DFT results

1. N₂H₄* → NH₂NH* + H* on Ru(10-15) with 1.2 chd per nm², 1.69 nm² cell, chd: 1,3-cyclohexadiene: RPBE//rev-vdW-DF2 (remark: the clean surface's cell may differ in width) energy of the transition state less that on the clean surface, both relative to the gas 0.63 eV